* ThSiO4 [I41/amd], (310) surface: r2SCAN surface energy 1.12 J/m2
* LiSc6RuI12 [R-3], (10-11) face: r²SCAN+rVV10 surface energy 0.23 J/m2
* Li3Sr4CuAs4 [P63/mmc], (10-10) face: r²SCAN+rVV10 surface energy 0.94 J/m2
* Co4Sc3Cr2V3O16 [P21], (010) face: r2SCAN surface energy 1.33 J/m2
* Ni3Ga2GeSi3 [Cmce], (511) surface, no spin: r2SCAN surface energy 1.23 J/m2
* Al4Sn3Ta3S20 [P1], (011) surface: r2SCAN surface energy 0.13 J/m2
* BeSnAsP [Cc], (021) face: r2SCAN surface energy 0.94 J/m2
* Ca2Ir [Fm-3m], (110) face: r²SCAN+rVV10 surface energy 0.90 J/m2
* PtRuSbTe3 [P21], (001) face: r²SCAN+rVV10 surface energy 0.73 J/m2
* TaNb2O6 [P21/c], (101) surface: r2SCAN (remark: perhaps lowered by a distortion) surface energy 1.32 J/m2
* Ca2PaN3 [Cmcm], (111) face: r2SCAN surface energy 0.68 J/m2
* Bi3Cu4O4S4 [I4/mmm], (001) face: r²SCAN+rVV10 surface energy 0.25 J/m2
* In4SbAsP2 [C2], (30-2) face: r²SCAN+rVV10 surface energy 0.71 J/m2
* TiGeF6 [P-1], (001) face: r2SCAN surface energy 0.05 J/m2
* ordered Sn0.25Ge0.75Te [R3m], (10-14) face: r2SCAN surface energy 0.20 J/m2
* Sc2NiAs [Amm2], (111) face, no spin: r2SCAN surface energy 1.20 J/m2
* NaCa3AlAs2Se2 [P21/c], (10-1) face: r²SCAN+rVV10 surface energy 0.73 J/m2
* In3W2Se7 [P-6], (11-25) face: r²SCAN+rVV10 (remark: may be polar) surface energy 0.70 J/m2
* Bi4As3Se [Pm], (20-1) surface: RPBE surface energy 0.12 J/m2
* Hf6Sn3C4 [P-6m2], (0001) face: PBEsol surface energy 0.80 J/m2
* MnFe5Si4 [Cmcm], (100) face: r2SCAN surface energy 1.66 J/m2
* Zr3N4 [P63/m], (11-20) surface: r2SCAN surface energy 1.14 J/m2
* Ba4Cu3Te3 [P-3m1], (01-11) surface: r2SCAN surface energy 0.58 J/m2
* Pb2Te3 [C2/c], (112) face: r²SCAN+rVV10 surface energy 0.42 J/m2
* Al3F11 [C2/c], (130) face: r2SCAN (remark: may be polar) surface energy 1.01 J/m2
* RbBa2Pt8 [Cm], (110) face: r2SCAN surface energy 1.02 J/m2
* CaIrSi [P213], (110) face: r2SCAN surface energy 1.07 J/m2
* YSn4 [I4/m], (310) face: r2SCAN (remark: perhaps lowered by a distortion) surface energy 0.51 J/m2
* Ta3Cu2C2 [R-3m], (0001) face: r2SCAN surface energy 1.50 J/m2
* Zr5Ge2 [C2/c], (110) face: r2SCAN surface energy 1.83 J/m2
* Y4Ge3 [I-43d], (411) face: r2SCAN surface energy 1.40 J/m2
* Y5Ni10Al2 [Imm2], (112) face, no spin: r2SCAN surface energy 1.59 J/m2